Computed values

When CsNb2S4 (Pnnm) is calculated with r²SCAN+rVV10, the volume is 25 Å³ per atom.
We ran Boltzmann equation in r²SCAN on WYN2 (Pnma) (remark: without scattering by electrons; metallic, and in good metals electrons carry most of the heat; the lattice part leaves out scattering by electrons, so may be too high) and found that its ratio of the best direction's lattice thermal conductivity to the worst's at 300 K by the Boltzmann equation in r2SCAN is 2.04, its lattice thermal conductivity in its worst direction at 300 K by the Boltzmann equation in r2SCAN is 16.99 W/(m K) and its mean lattice thermal conductivity in r2SCAN at 300 K is 23.12 W/(m K).